We ran HSE06 on a Hf_{Al} center in 2H-AlN (charge -1, spin 1, about Cs symmetry, nucleus: Al with 4 N at 1.87 to 1.91 Å, 5.35 Å from the atom with the most spin, mean of 2 alike) (remark: the ground state is unsure) and found that its ²⁷Al quadrupolar coupling constant is 2.68 MHz, its asymmetry parameter η is 0.78, its integrated spin magnetization in the atom's Voronoi volume is 0.007 electrons, its s-projected spin magnetization within the atom's PAW sphere is 0.003 electrons, its net p-electron spin within the atom's projector augmented-wave sphere is 0.002 electrons and its Nd↑ − Nd↓ in the atom's PAW sphere is 0.001 electrons.

When the Ca_{Al}–Ca_{Al} pair in sapphire (Al2O3) (charge -1, spin 1/2, about C1 symmetry, nucleus: Al with 6 O at 1.85 to 1.98 Å, 2.76 Å from the atom with the most spin) is calculated with r2SCAN on HSE06 geometries, the ²⁷Al quadrupolar coupling constant is -2.67 MHz and the integrated spin magnetization in the atom's Voronoi volume is -0.004 electrons.